Computed values

crystal & symmetry & case & method & remark & result \\
\hline
rutile titanium dioxide & #136 & tin substituting for titanium, chemical potentials referenced to the elemental phases & rev-vdW-DF2 with HSE06 band edges & not checked against measurements & E$_{form}$ (E$_F$ at midgap) 4.66 eV; favoured charge state with the Fermi energy at the middle of the band gap 0.00 e \\
reaction C5H6* → C5H5* + H* on the W(110) surface & - & - & rev-vdW-DF2 & not checked against measurements & reaction energy relative to isolated adsorbed species, without coadsorbate interactions -0.61 eV \\